DFT (LDA) run on InScO3 (P63/mmc) finished: bulk elastic modulus = 180 GPa
rVV10 run on ZrMoSeTe3 (P3m1) finished: volume per atom = 27.6 A^3/atom
DFT (LDA) run on MgHgS2 (Pmn21) finished: volume per atom = 21.1 A^3/atom
DFT-HSE06 run on Ge3Si2C (P3m1) finished: bulk elastic modulus = 98 GPa
r²SCAN+SOC run on Ga4AlSb4As (I-4m2) finished: CBM effective mass = 0.04 m₀
HSE12s+SOC run on HfPdCuSn2 (I-4m2) finished: calculated band gap Eg = 0.00 eV
DFT-PBEsol run on Rb3SbF6 (R3) finished: mean high-frequency relative permittivity = 2.318, directionally averaged long-wavelength refractive index = 1.523, double refraction (ne − no) = -0.026
DFT (LDA) run on InAl2PAs2 (I-4m2) finished: bulk elastic modulus = 75 GPa